Calculated properties

| Crystal | Space group | Method | Volume [Å³ per atom] |
|---|---|---|---|
| AlCoTe<sub>3</sub> | R3m | r²SCAN+rVV10 | 26.4 |